Ti_Al at the Σ5 (210)[001] STGB of CsCl-type RuAl (one solute atom per 1.19 nm²) was studied in RPBE (remark: not checked against measurements), where its minimum segregation energy over all sites, relative to a substitutional site in bulk RuAl (negative if bound) equals -0.01 eV.